Computed values

We ran DFT-r2SCAN on NiRuGe4 [I4/mcm] and found that its resistivity times mean free path along worst axis is 20.1 ×10⁻¹⁶ Ω m².

We ran DFT-r2SCAN on tetragonal Ca₄Mg₃Al [P4/mmm] and found that its absorption of a small sphere in water (400 to 700 nm) is 31 μm²/μm³ and its absorption of a small sphere in water (700 to 1350 nm) is 7.6 μm²/μm³.

We ran r2SCAN+rVV10 on monoclinic C₉H₁₂N₄O₂S [C2/m] and found that its electron effective mass is 4.80 m_e.

We ran r2SCAN+rVV10 on orthorhombic BaCuScTe₃ [Cmcm] and found that its shear modulus is 25.7 GPa, its Young's modulus is 64.7 GPa, its Poisson ratio is 0.26, its density is 6.01 g/cm³, its hydrostatic bulk modulus is 44.9 GPa and its universal anisotropy index is 0.63.

When orthorhombic LaCoAl₃ [Pnma] is calculated with DFT-r2SCAN, the states at the Fermi level is 0.56 per eV per atom.

When tetragonal TaNb₂W₅ [I4/mmm] is calculated with DFT-r2SCAN, the bulk modulus is 267 GPa.

When orthorhombic ScZrRh [Cmcm] is calculated with DFT-r2SCAN, the states at the Fermi level per eV per atom of its element (Sc 3d) is 0.46, the states at the Fermi level per eV per atom of its element (Zr 4d) is 0.88 and the states at the Fermi level per eV per atom of its element (Rh 4d) is 0.34.

We ran DFT-r2SCAN on monoclinic Sr₈CuAu₂ [C2/m] and found that its plasma frequency is 2.33 eV, its rms Fermi velocity is 3.27 ×10⁵ m/s, its resistivity times mean free path is 31.5 ×10⁻¹⁶ Ω m², its lowest plasma frequency is 1.96 eV, its highest plasma frequency is 2.80 eV and its resistivity times mean free path along best axis is 23.0 ×10⁻¹⁶ Ω m².

We ran DFT-r2SCAN on monoclinic AgPS₂ [C2/c] and found that its bulk modulus is 23 GPa.

When cubic RaAt₂ [Fm-3m] is calculated with r2SCAN shifted to the HSE06 gap with spin–orbit coupling, the onset of direct absorption at 10 per μm is 3.65 eV, the direct absorption at 589 nm is 0.00 per μm and the efficiency of an ideal solar cell 0.5 μm thick by direct absorption is 5.6 %.

When WCr3B2 [Fmm2] is calculated with DFT-r2SCAN, the largest spin moment within a sphere is 1.06 μB, the mean spin splitting in the top 1 eV of filled states is 0.032 eV, the mean spin splitting in the bottom 1 eV of empty states is 0.037 eV and the best other order less best altermagnet is -4.9 meV per magnetic atom.

We ran r2SCAN+rVV10 on tetragonal CaInBi₂ [P4/mmm] and found that its shear modulus is 14.0 GPa, its Young's modulus is 37.3 GPa, its Poisson ratio is 0.33, its density is 7.96 g/cm³, its hydrostatic bulk modulus is 35.7 GPa and its universal anisotropy index is 1.8.

We ran r2SCAN+rVV10 on Ba2CaAl2As4 [C2/m] and found that its quadrupole coupling size (Ca) is 3.76 MHz, its highest NQR line (Ca) is 0.806 MHz, its field gradient Vzz (Al) is -1.74 ×10²¹ V/m², its field gradient's asymmetry (Al) is 0.27, its quadrupole coupling size (Al) is 6.16 MHz and its highest NQR line (Al) is 1.82 MHz.

When triclinic C₂H₅N₃NaO₄PS [P-1] is calculated with r2SCAN+rVV10, the energy above hull is 99 meV/atom, the cohesive energy is 4.51 eV/atom and the density is 1.95 g/cm³.

We ran r2SCAN+rVV10 on rhombohedral CsPuBr₆ [R-3m] and found that its sizes of spin moments (with spin-orbit coupling, Pu) is 3.24 μB.

We ran DFT-r2SCAN on CsV2SbO8 [P-3] and found that its volume is 17.4 Å³/atom.

We ran DFT-r2SCAN on cubic Ti₃Ag [Pm-3n] and found that its theoretical band gap is 0.00 eV.

When orthorhombic RbLuF₄ [Cmcm] is calculated with r2SCAN shifted to the HSE06 gap, the onset of direct absorption at 1 per μm is 8.32 eV, the theoretical onset above band gap is 0.18 eV, the onset of direct absorption at 10 per μm is 10.35 eV, the direct absorption at 589 nm is 0.00 per μm and the efficiency of an ideal solar cell 0.5 μm thick by direct absorption is 0.0 %.

We ran r2SCAN+rVV10 on triclinic NaIBr₃ [P-1] and found that its volume is 32.5 Å³/atom.

We ran DFT-r2SCAN on LiTlBr4 [I-4] and found that its r2SCAN gap without the coupling is 2.11 eV.

When triclinic C₁₄H₁₇F₂NO₄ [P-1] is calculated with DFT-HSE06, the theoretical band gap is 5.25 eV.

We ran DFT-r2SCAN on K2PdBrF3 [Amm2] and found that its theoretical least direct gap is 1.34 eV.

We ran DFT-r2SCAN on tetragonal EuMoO₄ (europium(II) molybdate) [I4₁/a] and found that its magnetisation is 0.98 T and its spin polarisation at Fermi level is 100 %.

When trigonal TlS₂O₆F₂ [P-3] is calculated with r2SCAN+rVV10, the magnetic moment is 0.00 μB/atom.

When orthorhombic Ag₆AuSn [Pmm2] is calculated with DFT-r2SCAN, the permittivity at 633 nm (ε1) is -19 and the permittivity at 633 nm (ε2) is 12.

We ran DFT-r2SCAN on orthorhombic TiPd₅Cu₂ [Pbam] and found that its permittivity at 633 nm (ε1) is -12 and its permittivity at 633 nm (ε2) is 34.

When tetragonal La₂RhZn₃Ge₄ [P-4m2] is calculated with DFT-r2SCAN, the reflectance (450 nm) is 53 %, the reflectance (550 nm) is 60 %, the reflectance (633 nm) is 62 % and the reflectance (650 nm) is 61 %.

We ran DFT-r2SCAN on CaRh6Sb3As [P-6m2] and found that its field gradient Vzz (Ca) is -0.76 ×10²¹ V/m², its field gradient's asymmetry (Ca) is 0.00, its quadrupole coupling size (Ca) is 0.750 MHz, its highest NQR line (Ca) is 0.161 MHz, its field gradient Vzz (Sb) is 11.4 ×10²¹ V/m² and its field gradient's asymmetry (Sb) is 0.99.

We ran DFT-r2SCAN on tetragonal LaScCu₂As₄ [P4mm] and found that its formation energy is -0.86 eV/atom.

We ran r2SCAN+rVV10 on monoclinic Tl₃CrS₃ [P2₁/m] and found that its electrons per atom (filled shells, Tl 6s) is 1.7, its band centre from the valence band top (filled shells, Tl 6s) is -4.98 eV, its electrons per atom (filled shells, Tl 6p) is 1.1, its electrons per atom (filled shells, Cr 3d) is 4.7, its band centre from the valence band top (filled shells, Cr 3d) is -2.37 eV and its electrons per atom (filled shells, S 3p) is 4.7.

When tetragonal PrMo₂Si₂C [P4/mmm] is calculated with DFT-r2SCAN, the states at the Fermi level per eV per atom of its element (Pr 5d) is 0.32, the states at the Fermi level per eV per atom of its element (Mo 4d) is 0.85, the states at the Fermi level per eV per atom of its element (Si 3p) is 0.20 and the states at the Fermi level per eV per atom of its element (C 2p) is 0.20.

When monoclinic K₃AgF₇ [Cm] is calculated with r2SCAN shifted to the HSE06 gap, the refractive index at long wavelengths is 1.72, the electronic permittivity is 2.97, the refractive index at 589 nm is 2.08, the birefringence at long wavelengths is 0.115, the birefringence at 589 nm is 0.655 and the onset of direct absorption at 1 per μm is 2.16 eV.